orthorhombic ordered Ta0.5Nb0.5W3 (Cmmm, no. 65) | PET-OMat-S (machine-learned potential) | softest optical mode frequency at q = 0 (negative if unstable): 138.5 cm-1
hexagonal CdK2 (P6/mmm, no. 191) | DFT (LDA) | softest optical mode frequency at q = 0 (negative if unstable): -44.87 cm-1